Computed values

At the DFT (LDA) level, TaNbO4 (space group Cmmm) shows a mean density of states in a window of roughly ±0.2 eV centred on EF of 0.485 states/eV per atom.
According to HSE06@PBE, Al2GaP3 (space group Cc) (-1.5% biaxial strain in the (001) plane) has a computed minimum direct energy gap of 2.642 eV.
In experiments on BaTiO3 (tetragonal, P4mm) at ambient pressure, the band gap is 3.2 eV. According to GW (G0W0@LDA), rhombohedral barium metatitanate (at 15 GPa) has a computed energy gap of 3.33 eV.
According to DFT-PBEsol, Ag2Cu3NiSn2 (space group Amm2) (-2% biaxial strain in the (001) plane) has a mean density of states in a window of roughly ±0.2 eV centred on EF of 0.371 states/eV per atom and an average in-plane stress (tensile positive) of -3.318 GPa.